Simulation summary

TiAl3-type InPd$_3$ (space group I4/mmm) | HISS | DOS near E$_F$ (about ±0.4 eV) 0.248 states/eV per atom
AgNi$_2$S$_4$V (space group P$\bar{4}$2m), Sn substituting for vanadium, 1 of 4 replaced | GGA-PBEsol | DOS near E$_F$ (about ±0.4 eV) 0.777 states/eV per atom | total spin magnetic moment of the cell 0.000 μ_B | maximum spin magnetic moment on a single atom 0.000 μ_B
Mo2As3 (space group P-6m2) | GGA-PBEsol | DOS near E$_F$ (about ±0.4 eV) 0.298 states/eV per atom
Se$_2$Ta (space group P$\bar{6}$m2), Pt substituting for Ta (site 3 of 3), 25% Pt substitution | HSEsol | DOS near E$_F$ (about ±0.4 eV) 0.481 states/eV per atom
AuGeZn (space group F$\bar{4}$3m), Ni substituting for Zn, 1 of 8 replaced | HISS | DOS near E$_F$ (about ±0.4 eV) 0.281 states/eV per atom
AgCo (space group P$\bar{3}$m1) | TASK | DOS near E$_F$ (about ±0.4 eV) 0.649 states/eV per atom | spin polarisation near the Fermi level -64.63 % | maximum spin magnetic moment on a single atom 2.062 μ_B
Al$_2$CuNi$_3$ (space group Cmmm) | r²SCAN | DOS near E$_F$ (about ±0.4 eV) 0.455 states/eV per atom
Ba$_2$FeO$_6$Ta (space group P4/mmm) | r²SCAN (remark: not the ground state) | DOS near E$_F$ (about ±0.4 eV) 0.136 states/eV per atom | spin polarisation near the Fermi level -64.33 % | maximum spin magnetic moment on a single atom 3.928 μ_B
LaIrZn (space group P31m), Al substituting for Zn, 1 in 9 | r²SCAN | DOS near E$_F$ (about ±0.4 eV) 0.490 states/eV per atom
CGeSi$_8$ (space group Cm) | SCAN+rVV10 | DOS near E$_F$ (about ±0.4 eV) 0.060 states/eV per atom
Nb$_2$S$_4$Se$_4$SnTi (space group C2/m) | r²SCAN | DOS near E$_F$ (about ±0.4 eV) 0.365 states/eV per atom
CuGe$_4$Pt$_3$Y$_2$ (space group P$\bar{4}$m2), neutral Pt vacancy (4-fold site), 30 atoms per supercell | HSE | DOS near E$_F$ (about ±0.4 eV) 0.341 states/eV per atom
CCr$_2$N$_3$W$_2$ (space group P$\bar{6}$m2), neutral C self-interstitial, 32 atoms per supercell | HSEsol | DOS near E$_F$ (about ±0.4 eV) 0.360 states/eV per atom
AgAuHf (space group P4/nmm), neutral Hf vacancy, 24 atoms per supercell | HSE | DOS near E$_F$ (about ±0.4 eV) 0.409 states/eV per atom
Ca$_4$Ge$_4$InSn (space group P4/m) | GGA-PBEsol | DOS near E$_F$ (about ±0.4 eV) 0.413 states/eV per atom
AlB2-type B$_2$Sc | r2SCAN+SOC | DOS near E$_F$ (about ±0.4 eV) 0.273 states/eV per atom